First-principles data

We ran transition-state theory on rev-vdW-DF2//r2SCAN+rVV10 on (cyclopentadienyl)tris(dimethylamido)hafnium adsorbed on a full inhibitor layer of 2,2,6,6-tetramethyl-3,5-heptanedione (enol) (bound by Hthd → C11H19O2* + ½ H2; 1.3 per nm²), less one molecule per cell, on clean Cu(111) (1.48 nm² surface unit cell, gas-phase pressure of 10 Pa) (remark: not checked against measurements; with estimated vibrations) and found that its log10 of the equilibrium site occupancy (fraction of sites) by the intact molecule at 250 °C, neglecting reactions is -4.6.